Calculated properties

compound & system & theory & remark & mean O 1s ΔBE (initial state, same atoms, defective minus defect-free) [eV] \\
\hline
amorphous InGaZnO4 & 12 non-hydroxyl O atoms (those within 4 Å of the defect) at interstitial H (charge +1; as a hydroxyl; nearest metals Zn at 2.5 Å, Zn at 2.5 Å, In at 2.6 Å, In at 2.8 Å and In at 3.1 Å) & r²SCAN & not checked against measurements; a learned potential made the glass; includes a lasting rearrangement of the glass; without the cell's charged background, about 0.2 eV higher per unit of positive charge & 0.16 \\